Simulation summary

Formula & Case & Method & Remark & Result \\
\hline
AbC/AcB structure of antiparallel (AP) bilayer SnS$_2$ & stacking sequence read from the bottom up, capital letters denote anions & r2SCAN+rVV10 & - & vertical distance between the nearest atomic planes of adjacent layers 3.064 Å; rigid-layer shear mode frequency 18.8 cm⁻¹; LB mode frequency (rigid-layer approximation) 32.0 cm⁻¹ \\
1T-SnSe$_2$ bilayer in the AA (AbC AbC) configuration & stacking sequence read from the bottom up, capital letters denote anions & optB86b-vdW & not checked against measurements; sensitive to the choice of valence shells & vertical distance between the nearest atomic planes of adjacent layers 2.906 Å \\
AbA BaC-stacked antiparallel heterobilayer of PtS$_2$ on H-MoTe$_2$ & stacking listed bottom to top, anions in uppercase, layers strained to a common in-plane lattice constant & rev-vdW-DF2 & not checked against measurements; sensitive to the choice of valence shells & vertical distance between the nearest atomic planes of adjacent layers 3.153 Å \\
AbC/AcB structure of antiparallel (AP) bilayer PtSe$_2$ & out-of-plane pressure of 2 GPa, stacking labeled bottom to top, anions in uppercase & DFT (LDA) & not checked against measurements & vertical distance between the nearest atomic planes of adjacent layers 2.488 Å; Δφ (electrostatic potential in vacuum, above minus below) 127.5 mV; rigid-layer shear mode frequency 24.6 cm⁻¹; LB mode frequency (rigid-layer approximation) 41.8 cm⁻¹; ΔV (electrostatic potential averaged over atomic sites, top layer − bottom layer) 111.2 mV \\
an antiparallel bilayer of HfS2 on GaS in AbbA BaC stacking & sites lettered from the bottom, anions in capitals, strained to a common lattice & DFT (LDA) & not checked against measurements & vertical distance between the nearest atomic planes of adjacent layers 3.005 Å; Δφ (electrostatic potential in vacuum, above minus below) -27.1 mV; rigid-layer shear mode frequency 12.2 cm⁻¹; LB mode frequency (rigid-layer approximation) 31.3 cm⁻¹ \\
van der Waals stack of two identically oriented H-MoTe$_2$ monolayers arranged as AbA BcB & ε$_{xx}$ = ε$_{yy}$ = +2%, atomic planes listed from the bottom, A/B/C for anions and a/b/c for cations & r2SCAN+rVV10 & not checked against measurements & vertical distance between the nearest atomic planes of adjacent layers 3.521 Å; Δφ (electrostatic potential in vacuum, above minus below) -61.1 mV; rigid-layer shear mode frequency 15.0 cm⁻¹; LB mode frequency (rigid-layer approximation) 23.5 cm⁻¹; valence band splitting at the K point (top two bands) 68 meV; ΔV (electrostatic potential averaged over atomic sites, top layer − bottom layer) -58.8 mV \\
a bilayer of α-In2Se3 (fourfold side down) on α-In2Se3 (fourfold side up) in AcBbA BcCaB stacking & under a vertical pressure of 1 GPa, sites lettered from the bottom, anions in capitals & r2SCAN+rVV10 & not checked against measurements; a layer's own planes slip at some shifts, so it may keep its form only by symmetry & vertical distance between the nearest atomic planes of adjacent layers 2.953 Å; Δφ (electrostatic potential in vacuum, above minus below) -2.7 mV; rigid-layer shear mode frequency 14.9 cm⁻¹; LB mode frequency (rigid-layer approximation) 26.7 cm⁻¹; ΔV (electrostatic potential averaged over atomic sites, top layer − bottom layer) -3.6 mV; electron transfer from the bottom layer to the top layer 0.53 ×10¹² cm⁻² \\
parallel bilayer of CdI2-type ZnCl2 on H-MoTe2 in AbA BcA stacking & stacking listed bottom to top, anions in uppercase, layers strained to a common in-plane lattice constant & DFT (LDA) & not checked against measurements & vertical distance between the nearest atomic planes of adjacent layers 3.258 Å; Δφ (electrostatic potential in vacuum, above minus below) 126.4 mV; rigid-layer shear mode frequency 16.9 cm⁻¹; LB mode frequency (rigid-layer approximation) 30.3 cm⁻¹ \\
AbC/AcB structure of antiparallel (AP) bilayer HfSe$_2$ & stacking sequence read from the bottom up, capital letters denote anions & r2SCAN+rVV10 & - & vertical distance between the nearest atomic planes of adjacent layers 3.199 Å; rigid-layer shear mode frequency 11.6 cm⁻¹; LB mode frequency (rigid-layer approximation) 26.2 cm⁻¹ \\
AbC/AcB structure of antiparallel (AP) bilayer ZrSe$_2$ & ε$_{xx}$ = ε$_{yy}$ = +2%, atomic planes listed from the bottom, A/B/C for anions and a/b/c for cations & r2SCAN+rVV10 & not checked against measurements & vertical distance between the nearest atomic planes of adjacent layers 3.163 Å; Δφ (electrostatic potential in vacuum, above minus below) 48.1 mV; rigid-layer shear mode frequency 13.4 cm⁻¹; LB mode frequency (rigid-layer approximation) 30.7 cm⁻¹; ΔV (electrostatic potential averaged over atomic sites, top layer − bottom layer) 39.8 mV; electron transfer from the bottom layer to the top layer -1.13 ×10¹² cm⁻² \\
3R-stacked bilayer WS$_2$ (AbA BcB) & out-of-plane pressure of 8 GPa, stacking labeled bottom to top, anions in uppercase & DFT (LDA) & not checked against measurements & vertical distance between the nearest atomic planes of adjacent layers 2.477 Å; Δφ (electrostatic potential in vacuum, above minus below) -172.9 mV; rigid-layer shear mode frequency 36.6 cm⁻¹; LB mode frequency (rigid-layer approximation) 60.7 cm⁻¹; valence band splitting at the K point (top two bands) 216 meV; ΔV (electrostatic potential averaged over atomic sites, top layer − bottom layer) -170.9 mV \\
3R-stacked bilayer WSe$_2$ (AbA BcB) & out-of-plane pressure of 2 GPa, stacking labeled bottom to top, anions in uppercase & optB86b-vdW & not checked against measurements; sensitive to the choice of valence shells & vertical distance between the nearest atomic planes of adjacent layers 2.985 Å \\
AbC/AcB structure of antiparallel (AP) bilayer HfS$_2$ & stacking sequence read from the bottom up, capital letters denote anions & optB86b-vdW & not checked against measurements; sensitive to the choice of valence shells & vertical distance between the nearest atomic planes of adjacent layers 3.027 Å \\
bilayer of WSSe (S-W-Se from the bottom) on WSSe (Se-W-S from the bottom) in AbA BaB stacking & stacking sequence read from the bottom up, capital letters denote anions & optB86b-vdW & not checked against measurements; sensitive to the choice of valence shells & vertical distance between the nearest atomic planes of adjacent layers 3.061 Å \\
3R-stacked bilayer MoSe$_2$ (AbA BcB) & out-of-plane pressure of 4 GPa, stacking labeled bottom to top, anions in uppercase & DFT (LDA) & not checked against measurements & vertical distance between the nearest atomic planes of adjacent layers 2.732 Å; Δφ (electrostatic potential in vacuum, above minus below) -114.6 mV; rigid-layer shear mode frequency 30.3 cm⁻¹; LB mode frequency (rigid-layer approximation) 49.6 cm⁻¹; valence band splitting at the K point (top two bands) 135 meV; ΔV (electrostatic potential averaged over atomic sites, top layer − bottom layer) -107.8 mV \\
AbA-BcB-stacked bilayer of Janus WSSe (Se-W-S, bottom to top) on MoSe$_2$ & stacking listed bottom to top, anions in uppercase, layers strained to a common in-plane lattice constant & DFT (LDA) & not checked against measurements & vertical distance between the nearest atomic planes of adjacent layers 3.099 Å; Δφ (electrostatic potential in vacuum, above minus below) -707.2 mV; rigid-layer shear mode frequency 18.0 cm⁻¹; LB mode frequency (rigid-layer approximation) 28.0 cm⁻¹ \\
parallel heterobilayer of SnS$_2$ on ZrS$_2$ with AbC AbC stacking & stacking listed bottom to top, anions in uppercase, layers strained to a common in-plane lattice constant & r2SCAN+rVV10 & not checked against measurements & vertical distance between the nearest atomic planes of adjacent layers 3.012 Å; Δφ (electrostatic potential in vacuum, above minus below) -9.3 mV; rigid-layer shear mode frequency 19.6 cm⁻¹; LB mode frequency (rigid-layer approximation) 36.0 cm⁻¹; electron transfer from the bottom layer to the top layer 0.66 ×10¹² cm⁻² \\
an antiparallel bilayer of PtS2 in AbC AcB stacking & under a vertical pressure of 1 GPa, sites lettered from the bottom, anions in capitals & r2SCAN+rVV10 & not checked against measurements & vertical distance between the nearest atomic planes of adjacent layers 2.785 Å; Δφ (electrostatic potential in vacuum, above minus below) 117.7 mV; rigid-layer shear mode frequency 22.3 cm⁻¹; LB mode frequency (rigid-layer approximation) 35.3 cm⁻¹; ΔV (electrostatic potential averaged over atomic sites, top layer − bottom layer) 110.0 mV; electron transfer from the bottom layer to the top layer -4.31 ×10¹² cm⁻² \\
a parallel bilayer of PtSe2 on SnS2 in AbC AbC stacking & sites lettered from the bottom, anions in capitals, strained to a common lattice & r2SCAN+rVV10 & not checked against measurements & vertical distance between the nearest atomic planes of adjacent layers 3.031 Å; Δφ (electrostatic potential in vacuum, above minus below) -70.4 mV; rigid-layer shear mode frequency 17.4 cm⁻¹; LB mode frequency (rigid-layer approximation) 26.2 cm⁻¹; electron transfer from the bottom layer to the top layer 1.16 ×10¹² cm⁻² \\
a parallel bilayer of BN in Ab Bc stacking & under a vertical pressure of 4 GPa, sites lettered from the bottom, anions in capitals & rev-vdW-DF2 & not checked against measurements; sensitive to the choice of valence shells & vertical distance between the nearest atomic planes of adjacent layers 3.031 Å \\
bilayer of α-In2Se3-type Ga2S3 (fourfold side down) in AbBcA BcCaB stacking & stacking sequence read from the bottom up, capital letters denote anions & optB86b-vdW & not checked against measurements; sensitive to the choice of valence shells & vertical distance between the nearest atomic planes of adjacent layers 3.071 Å \\
3R-stacked bilayer MoS$_2$ (AbA BcB) & out-of-plane pressure of 4 GPa, stacking labeled bottom to top, anions in uppercase & DFT (LDA) & not checked against measurements & vertical distance between the nearest atomic planes of adjacent layers 2.597 Å; Δφ (electrostatic potential in vacuum, above minus below) -137.0 mV; rigid-layer shear mode frequency 38.5 cm⁻¹; LB mode frequency (rigid-layer approximation) 61.0 cm⁻¹; valence band splitting at the K point (top two bands) 158 meV; ΔV (electrostatic potential averaged over atomic sites, top layer − bottom layer) -132.1 mV \\
parallel bilayer InSe with AbbA BccB stacking & out-of-plane pressure of 8 GPa, stacking labeled bottom to top, anions in uppercase & rev-vdW-DF2 & not checked against measurements; sensitive to the choice of valence shells & vertical distance between the nearest atomic planes of adjacent layers 2.347 Å \\
parallel bilayer GaS with AbbA BccB stacking & stacking sequence read from the bottom up, capital letters denote anions & rev-vdW-DF2 & not checked against measurements; sensitive to the choice of valence shells & vertical distance between the nearest atomic planes of adjacent layers 3.120 Å \\
vdW heterojunction of 1L HfS$_2$ on 1L ZrS$_2$ with antiparallel AbC-AcB stacking order & stacking listed bottom to top, anions in uppercase, layers strained to a common in-plane lattice constant & rev-vdW-DF2 & not checked against measurements; sensitive to the choice of valence shells & vertical distance between the nearest atomic planes of adjacent layers 2.997 Å \\
bilayer of α-In2Se3-type Ga2Se3 (fourfold side down) in AbBcA BaAcB stacking & stacking sequence read from the bottom up, capital letters denote anions & rev-vdW-DF2 & not checked against measurements; rough, as the gap is nearly or fully closed; sensitive to the choice of valence shells & vertical distance between the nearest atomic planes of adjacent layers 3.164 Å \\
antiparallel bilayer of GaSe in AbbA CbbC stacking & stacking sequence read from the bottom up, capital letters denote anions & r2SCAN+rVV10 & - & vertical distance between the nearest atomic planes of adjacent layers 3.294 Å; rigid-layer shear mode frequency 12.9 cm⁻¹; LB mode frequency (rigid-layer approximation) 23.3 cm⁻¹ \\
a parallel bilayer of SnS2 on H-MoTe2 in AbA BcA stacking & sites lettered from the bottom, anions in capitals, strained to a common lattice & DFT (LDA) & not checked against measurements & vertical distance between the nearest atomic planes of adjacent layers 2.963 Å; Δφ (electrostatic potential in vacuum, above minus below) -308.9 mV; rigid-layer shear mode frequency 23.2 cm⁻¹; LB mode frequency (rigid-layer approximation) 33.5 cm⁻¹ \\
a bilayer of H-MoSTe (S-Mo-Te from the bottom) on WSe2 in AbA BaB stacking & sites lettered from the bottom, anions in capitals, strained to a common lattice & r2SCAN+rVV10 & not checked against measurements & vertical distance between the nearest atomic planes of adjacent layers 3.165 Å; Δφ (electrostatic potential in vacuum, above minus below) 1423.4 mV; rigid-layer shear mode frequency 15.2 cm⁻¹; LB mode frequency (rigid-layer approximation) 28.7 cm⁻¹; electron transfer from the bottom layer to the top layer 3.40 ×10¹² cm⁻² \\
AbbA BcA-stacked parallel HfSe$_2$-on-GaSe heterobilayer & stacking listed bottom to top, anions in uppercase, layers strained to a common in-plane lattice constant & optB86b-vdW & not checked against measurements; sensitive to the choice of valence shells & vertical distance between the nearest atomic planes of adjacent layers 3.126 Å \\
vdW heterojunction of 1L PtSe$_2$ on 1L HfSe$_2$ with antiparallel AbC-AcB stacking order & stacking listed bottom to top, anions in uppercase, layers strained to a common in-plane lattice constant & optB86b-vdW & not checked against measurements; sensitive to the choice of valence shells & vertical distance between the nearest atomic planes of adjacent layers 3.022 Å \\
AbBcA BaCcB configuration of double-layer In$_2$S$_3$ (α-In$_2$Se$_3$ structure type, outer cations tetrahedral, inner cations octahedral) & stacking sequence read from the bottom up, capital letters denote anions & DFT (LDA) & not checked against measurements; a layer's own planes slip at some shifts, so it may keep its form only by symmetry & vertical distance between the nearest atomic planes of adjacent layers 2.765 Å; Δφ (electrostatic potential in vacuum, above minus below) 17.6 mV; rigid-layer shear mode frequency 16.4 cm⁻¹; LB mode frequency (rigid-layer approximation) 26.9 cm⁻¹; ΔV (electrostatic potential averaged over atomic sites, top layer − bottom layer) 17.3 mV \\